| formula | space group | functional | bulk modulus K [GPa] |
|---|---|---|---|
| TiPd₃In intermetallic | P4/mmm | r2SCAN | 156 |
| yttrium bismuth sulfide Y₄BiS₂ | Cmcm | r2SCAN+rVV10 | 81 |
| L12 YPd₃ | - | PBEsol | 146 |
| cadmium zinc sulfide CdZn₄S₅ | I4̄ | r2SCAN | 74 |